First-principles data

When a C-for-O substitution in m-zirconium oxide (charge -1, spin 1/2, on the O site with 4 Zr at a mean 2.21 Å, about C1 symmetry, nucleus: Zr with 6 O at 2.07 to 2.32 Å and 1 C at 2.19 Å, 2.19 Å from the atom with the most spin) is calculated with DD-PBE0 on HSE06 geometries (remark: this charge is never the stable one), the quadrupole coupling eQVzz/h of ⁹¹Zr is -26.2 MHz and the net spin on the atom (in its Voronoi cell) is 0.024 electrons.